First-principles data

At the LDA level, ordered Hg0.5Zn0.5S in R3m (under 2 GPa) shows a computed Eg of 0.42 eV.